Computed values

| formula | symmetry | case | functional | remark | result |
|---|---|---|---|---|---|
| PtSn | Pm-3m | - | MACE-MPA-0 (machine-learned potential) | - | total-energy difference E − E_P63/mmc 360.1 meV atom⁻¹ |
| orthorhombic Cu2ZnGeTe3Se | Amm2 | Cm ordering, 42% unlike pairs | SevenNet-l3i5 (machine-learned potential) | - | formation energy -0.23 eV/atom |
| monoclinic MnNi6 | C2/m | - | r²SCAN | - | magnetic moment per atom 1.08 μB/atom |
| Zn2Gd | Fd-3m | - | WC | - | average DOS within approximately ±0.2 eV of the Fermi level 0.594 states/eV per atom; maximum local spin moment 7.219 μ_B |
| cubic Sc6Al2O | Fm-3m | - | PBEsol+SOC | - | average DOS within approximately ±0.2 eV of the Fermi level 0.951 states/eV per atom |
| P2-NaCoO2 | P63/mmc | - | r²SCAN | - | mh* (harmonic average over directions) 3.958 m₀ |
| trigonal Hf2Nb2CN | P3m1 | - | GGA-PBEsol | - | volume 14.5 Å^3/atom |
| CaSnN2 | P4/nmm | - | MGGAC | doubtful | mh* (harmonic average over directions) 0.688 m₀ |
| orthorhombic InGa4P4Sb | Imm2 | - | PET-MAD-S 1.6+D3(BJ) (machine-learned potential) | - | volume 22.3 Å^3/atom |
| tetragonal Fe5PtPd3Ni | P4mm | biaxially strained by -1% in the (100) plane | GGA-PBEsol | - | magnetic moment per atom 1.62 μB/atom |
| tetragonal TiTa7 | P4/mmm | - | GAM | - | calculated E_gap 0.00 eV |
| orthorhombic CS2 | Cmce | at 2 GPa | HSE06+D3 | - | calculated E_gap 3.60 eV |
| orthorhombic CoGe2 | Cmce | uniaxial ε_[100] = +2%, ε⊥ = 0 | r²SCAN | - | average DOS within approximately ±0.4 eV of the Fermi level 0.408 states/eV per atom; E_strained − E_unstrained 4.041 meV atom⁻¹; uniaxial stress (tension positive) 4.607 GPa |
| InAl4As4Sb | R3m | +0.5% biaxial strain in the (0001) plane | GGA-PBEsol | - | volume 25.3 Å^3/atom |
| Mo | Im-3m | +1.2% uniaxial strain along [001] | PET-MAD-S 1.6 (machine-learned potential) | - | E_strained − E_unstrained 1.722 meV atom⁻¹; uniaxial stress (tension positive) 2.926 GPa |
| IrRu4Ni3 | P2/m | - | HSE | - | formation energy 0.24 eV/atom |
| monoclinic Ca2Pt2GaSn3 | Cm | - | r²SCAN | - | average DOS within approximately ±0.2 eV of the Fermi level 0.302 states/eV per atom |
| orthorhombic NbAg2 | Immm | cell parameters taken from NbPt2 | r²SCAN | - | average DOS within approximately ±0.2 eV of the Fermi level 0.599 states/eV per atom; mean Fermi velocity ⟨vF⟩ 4.117 10⁵ m/s; G_Hill 59.16 GPa; modulus of elasticity (Hill average) 162.7 GPa; Poisson's ratio (Hill) 0.375; polycrystalline longitudinal elastic wave velocity vl 5.229 km/s |
| TiTaNbCo | F-43m | on the lattice of TiTaMoCo | r²SCAN | - | bulk modulus B0 183 GPa |
| orthorhombic Ag4Cl2IBr | Aem2 | - | GGA-PBEsol | - | electron effective mass m* 0.20 m₀ |
| tetragonal Sc2TaMn3 | P4/mmm | - | MACE-MPA-0 (machine-learned potential) | - | min. optical phonon freq. at Γ (imag. as negative) 70.94 cm-1 |
| rhombohedral HfTaV2O6 | R3 | - | r²SCAN | - | volume 11.3 Å^3/atom |
| cubic ZrGe | F-43m | - | HSE | doubtful: it includes the strain energy of another functional's geometry | total-energy difference E − E_Pnma 1122 meV atom⁻¹ |
| rhombohedral Sr2BiI | R-3m | - | GGA-PBEsol | doubtful | average ε∞ 7.559; zero-frequency electronic refractive index (directional average) 2.749 |